| crystal | symmetry | system | method | energy relative to the unstrained cell [meV/atom] | mean in-plane stress, positive in tension [GPa] |
|---|---|---|---|---|---|
| Hf2PtSe3STe2 | Cm | +3% biaxial strain in the (001) plane | SevenNet-l3i5+D3(BJ) (machine-learned potential) | 11.46 | 2.475 |